{"formula": "disilicon dinitride oxide (Si2N2O)", "case": "PKA on the N sublattice, sinoite structure, c < b < a, PKA bonded to 3 Si, 200-atom supercell, 0 K, recoil along [-0.17 1 -0.64], 54° from the direction to a bonded neighbor, impact parameter 1.4 Å with the Si atom 1.0 Å ahead, single trajectory, PKA energy 17.2 eV", "xc": "r2SCAN molecular dynamics", "closest O-Si approach in the cell [Å]": 1.54, "closest Si-Si approach in the cell [Å]": 2.46}